DFT results

Lu2Pt6B (Fm-3m, cubic) by r2SCAN → formation energy -1.06 eV/atom
BiPdAuO4 (C2/c, monoclinic) by PBE → formation energy -0.65 eV/atom
Li2ZnS2 (P3m1, trigonal) by r2SCANh → formation energy -1.29 eV/atom
CsNa4Cl5 (Pmmn, orthorhombic) by r2SCAN+rVV10 → formation energy -2.13 eV/atom
CaCrSiO4 (C2/c, monoclinic) by r2SCAN → formation energy -2.82 eV/atom
Ti2Ta3N6 (C2/m, monoclinic) by r2SCAN → formation energy -1.47 eV/atom
Nb3N5 (Cmcm, orthorhombic) by r2SCAN → formation energy -1.07 eV/atom
Nb2Se3S (R3m, rhombohedral) by optB86b-vdW → formation energy -0.94 eV/atom
Lu4B2O9 (P2_1/m, monoclinic) by HSE06 → formation energy -3.32 eV/atom
Bi2PoO2 (I4/mmm, tetragonal) by r2SCAN+rVV10 → formation energy -0.94 eV/atom
Li4Sr3Ge2N6 (C2/m, monoclinic) by r2SCAN → formation energy -0.73 eV/atom
AlO(OH) (aluminium oxide hydroxide) (P2_1, monoclinic) by r2SCAN+rVV10 → formation energy -2.33 eV/atom; vs lab value: AlO(OH) (boehmite, Cmcm): formation enthalpy = -998.5 kJ/mol, or -2.587 eV/atom (298 K)
L12 TiIr3 (Pm-3m) by PBE → formation energy -0.72 eV/atom
CsC2N3 (caesium dicyanamide) (Imm2, orthorhombic) by r2SCAN → formation energy -0.10 eV/atom
TaNiGa (Cmcm, orthorhombic), ISPIN = 1 by r2SCAN+rVV10 → formation energy -0.40 eV/atom
CuFeCl6 (P2/c, monoclinic) by r2SCAN+rVV10 → formation energy -0.84 eV/atom